r²SCAN+rVV10 predicts that the (110) surface of Ti3FeIr2 [P4/mmm] (6.2 Å film) has a density of states within about 0.2 eV of the Fermi energy of 0.699 states/eV per atom, an electron spin polarization in an energy window around EF of -28.37 % and a max. atomic spin moment ms of 2.955 Bohr magnetons.
r²SCAN+rVV10 gives a two-dimensional structure of Pb2CdO2I2 [C2/m] (2 layers) a conduction band minimum below the vacuum level of 3.14 eV.
DFT (PBEsol) predicts that BaIr [P63/mmc] has a density of states within about 0.2 eV of the Fermi energy of 0.494 states/eV per atom and a ⟨vF⟩ of 6.260 10⁵ m/s.
DFT (PBEsol) gives P substituting for O (5-fold site) in Ba2LaNbO6 [C2/m] (1 in 24) a substitution energy E_sub of 6.56 eV.
EV93 gives the (100) surface of lanthanum vanadite (LaVO3) [Pnma] (8.2 Å film) (remark: not the ground state) a theoretical electronic band gap of 0.00 eV. Experiment gives bulk LaVO3 (perovskite, Pnma) an optical gap of 1.0 eV (approximate value).
r²SCAN+D3(BJ)-ATM predicts that a two-dimensional structure of GeBiTe3 [P-31m] (2 layers) has an IP of 5.24 eV.
hybrid DFT (HSE06) gives the (001) surface of Hf2TiO6 [P42/mnm] (14.0 Å film) an average nearest-neighbor distance of 1.951 Å, a separation of the film's two opposite outermost atomic planes of 12.45 Å and a minimum atomic pair distance r_min of 1.848 Å.
DFT-LDA predicts that the (110) surface of BaSn2Te3 [Pmc21] (8.2 Å film) has a theoretical smallest direct gap of 1.095 eV.
DFT (PBEsol) predicts that a rubidium atom occupying a francium lattice site (RbFr) in FrTlCl3 [R-3] (1 in 6) (remark: doubtful: the result may have an error that comes from the set-up or the analysis) has a doped-site bond distance d_avg, averaged over the 12 nearest neighbours of 3.894 Å.
SOGGA predicts that beta-Mn3Al9Si (remark: doubtful: the moment doesn't fit the electron count, so bands are partly filled on this k-mesh) has a max. atomic spin moment ms of 1.024 Bohr magnetons.
DFT (PBEsol) predicts that neutral germanium on the tungsten site (GeW) in TaWGe2Si2 [P4/mmm] (24-atom cell, from the pure elements) has a formation energy E_f of 4.05 eV.
DFT (r2SCAN) predicts that FeNi14Si [P4/mmm] has a density of states within about 0.4 eV of the Fermi energy of 0.976 states/eV per atom, an electron spin polarization in an energy window around EF of -64.60 % and a max. atomic spin moment ms of 3.145 Bohr magnetons.
MACE-MPA-0 (machine-learned potential) gives SnTe3 [P4/nmm] a formation energy per atom of -0.13 eV atom⁻¹.
MACE-MPA-0 (machine-learned potential) gives PtAgCu2 [I4/mmm] a formation energy per atom of -0.04 eV atom⁻¹.
DFT (r2SCAN) predicts that a neutral tellurium vacancy (VTe) (site 2 of 3) in MgHg3Te4 [Pmn21] (32-atom cell, from the pure elements) has a formation energy E_f of 1.86 eV.
DFT (PBEsol) gives O substituting for N (next to 3 V and 3 Zr) in Zr2Ti2VN5 [R3m] (1 in 20) a substitution energy E_sub of -1.88 eV.